Calculated properties

formula  space group  system  functional  remark  net moment [μB per atom]
rhombohedral NiGaF$_6$  R-3  -  HSE06 hybrid DFT  -  0.12
hexagonal Nb$_2$FeGa$_3$ (10-10) surface  P6$_3$/mmc  4.4 Å thick  DFT (PBEsol)  -  0.22
tetragonal KMoPO$_5$Cl (100) surface  P4/nmm  6.4 Å thick  DFT (PBEsol)  -  0.11
cubic HfNbMnCo (110) surface  F-43m  8.7 Å thick  TASK  -  0.67
Pt4Ag  -  (101) film, about 10 Å thick ({531} on the underlying cubic axes), with Ni for the outermost Pt  r2SCAN meta-GGA  -  0.27
trigonal Mn$_6$Fe$_3$CoGe$_6$  P312  -  r2SCAN meta-GGA  -  1.65
orthorhombic Ni$_5$Si  Cmmm  -  AM05  -  0.05
orthorhombic CrSCl (chromium thiochloride)  Pmmn  -  LDA+U  -  1.00
orthorhombic Rh$_2$Ni (001) surface  Pmmn  15.5 Å thick  r2SCAN+rVV10  -  0.68
tetragonal Ba$_2$Fe$_2$OSe$_2$F$_2$ (100) surface  I4/mmm  4.1 Å thick  DFT (PBEsol)  -  0.88
orthorhombic V$_3$FeMn$_2$Ge$_2$N$_2$  Fmm2  -  r2SCAN meta-GGA  -  0.64
trigonal FeCo$_6$Pd (11-20) surface  P3m1  3.8 Å thick  HSE12  doubtful: the run may have ended in a false, metastable or unconverged electronic or spin state  1.94
tetragonal Ru$_4$FeIr$_4$  I4/mmm  -  DFT (PBEsol)  -  0.14
trigonal MgSnCoF$_6$ (11-20) surface  P312  8.0 Å thick  r2SCAN+rVV10  -  0.33
monoclinic Cd$_2$MnNbO$_6$  C2  -  r2SCANh  not the ground state  0.40
Mn2TiSe4  Cm  -  HSE06 hybrid DFT  -  1.43